Crystal, Space group, Case, Theory, Density of states within about 0.4 eV of the Fermi level [states/eV per atom]
Pb2Ge5Si5, P3m1, "Bi substituting for Pb (site 2 of 2), 1 in 6", DFT (PBEsol), 0.174